[MoO3Cl]− in water, tetrahedral configuration, multiplicity 1; B3LYP-D4/C-PCM with no outer waters; bond distance between Mo and Cl: 2.330 Å; d(Mo–O_oxo): 1.728 Å